Computed values

LiScWMo2O8 (space group Cmc21) was studied in r2SCAN with the gap of HSE06, with independent particles, where its Im(ñ) of the film at 633 nm equals 0.00 and its film refractive index at 633 nm equals 2.75.
Within r2SCAN with the gap of HSE06, with independent particles, SrPbHg6Ti8O24 (space group R-3) is found to have an Im(ñ) of the film at 633 nm of 0.00 and a film refractive index at 633 nm of 2.58.
Within r2SCAN+rVV10 with the gap of HSE06, with independent particles, Hg3ZnAu8O16 (space group P-4) is found to have an Im(ñ) of the film at 633 nm of 0.00 and a film refractive index at 633 nm of 2.79.
Within r2SCAN with the gap of HSE06, with independent particles, ZnGaNbW2O8 (space group Cmc21) is found to have an Im(ñ) of the film at 633 nm of 0.00 and a film refractive index at 633 nm of 2.68.